reactant complex of the gas-phase abstraction Ru(acac)3 + OH → Ru(CH3C(O)CHC(CH2)O)(acac)2 + H2O, triplet; acac: acetylacetonate / ωB97M-V//ωB97X-D3(BJ) (remark: not checked against measurements) / enthalpy relative to the separated reactants at 298 K: -40.4 kJ/mol
pre-reactive complex in the gas-phase insertion reaction of WOCl4 with SiHCl to give WO(SiHCl2)Cl3, multiplicity = 1 / PW6B95-D3(BJ)//ωB97X-D3(BJ) (remark: not checked against measurements) / enthalpy relative to the separated reactants at 298 K: -80.1 kJ/mol
the product complex of the gas-phase abstraction HfF4 + SiCl3 → HfF3 + SiCl3F, doublet / ωB97M-V//ωB97X-D3(BJ) (remark: not checked against measurements; strong spin-orbit coupling is left out) / enthalpy relative to the separated reactants at 298 K: -35.5 kJ/mol
pre-reactive complex for gas-phase ligand exchange between ScH2Cl and AlH3 to form ScH3 and AlH2Cl, multiplicity = 1 / r2SCAN-D4//ωB97X-D3(BJ) (remark: not checked against measurements) / enthalpy relative to the separated reactants at 298 K: -196.1 kJ/mol